First-principles data

SiO2 (Pna21), -0.8% uniaxial strain along [001] | non-SCC DFTB (tight binding) | lowest zone-centre optic mode frequency (negative when imaginary) 100.5 1/cm
SnCdS2 (P4/mmm, no. 123), uniaxial strain ∥ [100]: +2% | DFT-PBEsol | lowest zone-centre optic mode frequency (negative when imaginary) 49.31 1/cm
Fe2CoPt5Ni2 (P4mm, no. 99) | PET-OMat-S (machine-learned potential) | lowest zone-centre optic mode frequency (negative when imaginary) 42.95 1/cm
gallium selenide, two-dimensional crystal, in-plane ε_xx = ε_yy = +2% | DFT-r2SCAN | lowest zone-centre optic mode frequency (negative when imaginary) 56.06 1/cm
Sn2SSe (Pmn21, no. 31), at 2 GPa | DFT (LDA) | lowest zone-centre optic mode frequency (negative when imaginary) 39.18 1/cm
antimony telluride (R-3m, no. 166), at 1 GPa | PET-MAD-S 1.6+D3(BJ) (machine-learned potential) | lowest zone-centre optic mode frequency (negative when imaginary) 53.53 1/cm
Co3S4 (Fd-3m), +2.25% biaxial strain in the (001) plane | MACE-MPA-0 (machine-learned potential) | lowest zone-centre optic mode frequency (negative when imaginary) 107.4 1/cm
LiBiO2 (P4mm, no. 99) | vdW-DF2 | lowest zone-centre optic mode frequency (negative when imaginary) 196.9 1/cm
NaMgHCl2 (P2/m, no. 10) | DFT-PBEsol | lowest zone-centre optic mode frequency (negative when imaginary) 49.87 1/cm
cubic strontium titanate (Pm-3m, no. 221), uniaxial strain ∥ [110]: +1% | DFT-PBEsol | lowest zone-centre optic mode frequency (negative when imaginary) -110.7 1/cm
SnPtS4 (C2/m, no. 12), +3% (001) biaxial strain, out-of-plane dimension fixed | PBE+D3(BJ) | lowest zone-centre optic mode frequency (negative when imaginary) 94.82 1/cm
Ge2BiSbTe5 (R3m, no. 160) | optB88-vdW | lowest zone-centre optic mode frequency (negative when imaginary) 23.26 1/cm
L21 VCo2Al | SevenNet-l3i5 (machine-learned potential) | lowest zone-centre optic mode frequency (negative when imaginary) -68.02 1/cm
GeSi2O6 (C2, no. 5), +4.5% [010]/[100] shear strain | PET-OMat-S (machine-learned potential) | lowest zone-centre optic mode frequency (negative when imaginary) 121.0 1/cm
CdHgSTe (P3m1, no. 156) | DFT-PBE | lowest zone-centre optic mode frequency (negative when imaginary) 20.55 1/cm
AgCuTl2S4 (I-4, no. 82) | DFT-PBEsol | lowest zone-centre optic mode frequency (negative when imaginary) 45.54 1/cm
Hg5S4Se (R3m) | PET-OMAD-S (machine-learned potential) | lowest zone-centre optic mode frequency (negative when imaginary) 16.71 1/cm
Nb4Zn3Ga6Si3 (Pmm2) | PET-OMat-S (machine-learned potential) | lowest zone-centre optic mode frequency (negative when imaginary) 78.02 1/cm
indium phosphide, -4.5% (001) biaxial strain, out-of-plane dimension fixed | DFT (LDA) | lowest zone-centre optic mode frequency (negative when imaginary) 341.4 1/cm
InSbSe2Te (R3m, no. 160), fixed BiSbSe2Te cell | PET-OMat-S+D3(BJ) (machine-learned potential) | lowest zone-centre optic mode frequency (negative when imaginary) 36.70 1/cm
Cd4SSeTe2 (Pm, no. 6) | DFT-PBEsol | lowest zone-centre optic mode frequency (negative when imaginary) 24.05 1/cm
InGaPSb (R3m), on the lattice of InGaAsSb | DFT-PBEsol | lowest zone-centre optic mode frequency (negative when imaginary) 50.75 1/cm
LaYAl2O6 (R32, no. 155) | MACE-MPA-0 (machine-learned potential) | lowest zone-centre optic mode frequency (negative when imaginary) -76.40 1/cm
β-PtAl, +0.75% equibiaxial strain in (001) | PET-OMAD-S (machine-learned potential) | lowest zone-centre optic mode frequency (negative when imaginary) 223.9 1/cm
YPaO4 (I41/amd, no. 141) | r²SCAN+D3(BJ) | lowest zone-centre optic mode frequency (negative when imaginary) 139.9 1/cm | mean electronic dielectric constant ε_∞ 5.010 | directionally averaged long-wavelength refractive index 2.238 | refractive index difference n_e − n_o 0.049
magnesium hafnate (C2/m, no. 12) | DFT-PBE | lowest zone-centre optic mode frequency (negative when imaginary) 53.78 1/cm | mean electronic dielectric constant ε_∞ 3.624 | directionally averaged long-wavelength refractive index 1.904
TiNi6Ge3Si3 (P-6m2, no. 187) | PET-OMat-S (machine-learned potential) | lowest zone-centre optic mode frequency (negative when imaginary) -91.58 1/cm
tungsten dinitride (P-6m2, no. 187), +2% axial strain along [1-100] at fixed cross-section | DFT-PBE | lowest zone-centre optic mode frequency (negative when imaginary) 537.3 1/cm | mean electronic dielectric constant ε_∞ 14.07 | directionally averaged long-wavelength refractive index 3.752
AlPO4 (I-4), -0.75% biaxial strain in the (001) plane | DFT-r2SCAN | lowest zone-centre optic mode frequency (negative when imaginary) 131.5 1/cm
InGaSb2 (R-3m) | PET-MAD-S 1.6 (machine-learned potential) | lowest zone-centre optic mode frequency (negative when imaginary) 60.44 1/cm
HfZrGe2O8 (Pm) | SevenNet-0 (machine-learned potential) | lowest zone-centre optic mode frequency (negative when imaginary) 73.16 1/cm
In2GaAsSb2 (P3m1), at 6 GPa | DFT-PBE | lowest zone-centre optic mode frequency (negative when imaginary) 23.03 1/cm